DFT results

formula & space group & functional & elastic shear modulus [GPa] & tensile modulus [GPa] \\
\hline
cubic IrSi₂ & Fm3̄m & r²SCAN & 28 & 81 \\